hafnia, Hf primary knock-on atom (PKA), monoclinic baddeleyite structure, axes a < b < c, β = 99°, bonded to 7 O, 192-atom cell at 0 K, kicked along [0.39 -0.19 -1], 57° from pointing at a bonded neighbour, on a line that passes 1.2 Å from the O atom 3.5 Å ahead, one trajectory after a recoil of 42.8 eV by DFT (r2SCAN) (remark: not checked against measurements; may be off, as a trajectory didn't conserve energy well) => highest potential energy of any trajectory frame, referenced to the ideal crystal 30.04 eV